Computed values

| crystal | space group | system | method | remark | result |
|---|---|---|---|---|---|
| TiGeO4 | F-43m | lattice fixed to that of SiGeO4 | GGA-PBE | doubtful | hole eff. mass (directional harmonic avg.) 2.274 m₀ |
| InSc2Y4BN8 | Pm | - | GGA-PBE | doubtful | hole eff. mass (directional harmonic avg.) 0.714 m₀ |
| ZrGeO4 | P2/c | - | PBEsol+U | doubtful | hole eff. mass (directional harmonic avg.) 2.422 m₀ |
| Ga2LuScO6 | P-3m1 | lattice fixed to that of ScLuAl2O6 | WC | - | hole eff. mass (directional harmonic avg.) 1.136 m₀ |
| Bi2Sr2O4BrCl | Amm2 | (001) plane strained biaxially by -2.25% | GGA-PBE | - | hole eff. mass (directional harmonic avg.) 2.529 m₀; total energy per atom referenced to zero strain 8.745 meV per atom; mean in-plane stress (negative in compression) -2.835 GPa |
| SnPbO2 | - | free-standing 2D crystal | LDA | - | hole eff. mass (directional harmonic avg.) 4.299 m₀ |
| Ti3HfO8 | Cmmm | - | GFN1-xTB (tight binding) | - | hole eff. mass (directional harmonic avg.) 0.804 m₀ |
| TeBr2 | P42/mnm | - | LDA | - | hole eff. mass (directional harmonic avg.) 0.664 m₀ |
| AlB2N3 | Cmc21 | at 8 GPa | GLLB-SC | - | hole eff. mass (directional harmonic avg.) 1.163 m₀ |
| paraelectric TaLiO3 | - | (0001) plane strained biaxially by +3% | GGA-PBEsol | - | hole eff. mass (directional harmonic avg.) 1.904 m₀; mean in-plane stress (negative in compression) 7.366 GPa |
| PbLi2O2 | C2/c | - | GGA-PBE | doubtful | hole eff. mass (directional harmonic avg.) 1.546 m₀ |
| Zn5SSe2Te2 | Imm2 | -0.8% uniaxial strain parallel to [100] | LDA | - | hole eff. mass (directional harmonic avg.) 0.194 m₀ |
| AuNa5O2S | P4/mmm | (001) plane strained biaxially by -2.4% | GLLB-SC | - | hole eff. mass (directional harmonic avg.) 1.702 m₀ |
| TiZrPb2O6 | R3m | (0001) plane strained biaxially by -1% | r²SCAN | - | hole eff. mass (directional harmonic avg.) 0.653 m₀; total energy per atom referenced to zero strain 2.568 meV per atom; mean in-plane stress (negative in compression) -3.077 GPa |
| Hf3Si3N8 | R3 | - | revPBE | - | hole eff. mass (directional harmonic avg.) 1.530 m₀ |
| AlGaSc2N4 | R3m | under 6 GPa | GGA-PBE | - | hole eff. mass (directional harmonic avg.) 0.666 m₀ |
| Sr2ZrTiO6 | P4/mcc | +2% biaxial strain in the (001) plane | GGA-PBEsol | doubtful | hole eff. mass (directional harmonic avg.) 1.947 m₀ |
| orthorhombic tridymite (SiO2) | C2221 | +2% uniaxial strain along [010], other dimensions held | GGA-PBE | doubtful | hole eff. mass (directional harmonic avg.) 2.622 m₀ |
| SiF4 | - | free-standing 2D crystal | r2SCAN+SOC | doubtful | hole eff. mass (directional harmonic avg.) 5.068 m₀ |
| HfSi5N8 | Pm | - | GGA-PBE | - | hole eff. mass (directional harmonic avg.) 1.218 m₀ |
| Al2YLuO6 | R32 | - | GGA-PBE | - | hole eff. mass (directional harmonic avg.) 0.914 m₀ |
| Al3YO6 | C2/m | (001) plane strained biaxially by -3.6%, remaining dimensions unchanged | vdW-DF-cx | doubtful | hole eff. mass (directional harmonic avg.) 1.418 m₀ |
| KNaSb2O6 | R3 | - | GGA-PBE | doubtful | hole eff. mass (directional harmonic avg.) 4.986 m₀ |
| Ta2O5 | Cmmm | -3% uniaxial strain along [100] | GGA-PBE | doubtful | hole eff. mass (directional harmonic avg.) 2.305 m₀ |